DFT results

bare α-Al2O3(0001), etch step CH3Cl(g) → CH3 (on 1 O) + Cl (on 1 Al), with the surface's O-Al and O-Al formed (CH3Cl breaking its C-Cl bond), 1.37 nm² cell | r²SCAN+rVV10 | zero-point correction to the activation barrier (from the adsorbed state) -0.02 eV | zero-point correction to the transition-state energy (relative to the separated reactants) 0.03 eV | zero-point correction to the adsorption energy before reaction 0.05 eV | zero-point correction to the reaction energy (from the separated reactants to the product) 0.09 eV
bare AlN(10-10) surface, reaction Ga(C2H5)3(g) → Ga(C2H5)2* + C2H5* (dissociative adsorption; Ga(C2H5)2 goes to the N atom and C2H5 to the Al atom) at two top atoms that face each other across a trough (bare Al and bare N), 1.23 nm² supercell | r²SCAN+rVV10 | zero-point correction to the activation barrier (from the adsorbed state) -0.04 eV | zero-point correction to the transition-state energy (relative to the separated reactants) -0.04 eV | zero-point correction to the adsorption energy before reaction 0.00 eV | zero-point correction to the reaction energy (from the separated reactants to the product) -0.03 eV
clean Si(001)-(2×1) apart from the reaction site, reaction NH2* → NH* + H* (decomposition of an adsorbed fragment; the group's H moves to a surface Si atom that is two bonds from its site, and its N atom bonds to a surface Si atom that is bonded to its site) at the two atoms of one dimer (Si-NH2 and Si-H), 2.36 nm² supercell | r²SCAN+rVV10 (remark: its electronic state is in doubt) | zero-point correction to the activation barrier -0.18 eV
m-HfO2(-111), clean surface, ligand transfer O* + WOF4 → O-WOF3* + F*, which hands F to a top Hf atom (originally bonded to 6 O), 1.31 nm² supercell | r²SCAN+rVV10 (remark: the saddle covers only part of the step; the saddle may be that of another motion) | zero-point correction to the activation barrier (from the adsorbed state) 0.01 eV | zero-point correction to the transition-state energy (relative to the separated reactants) 0.04 eV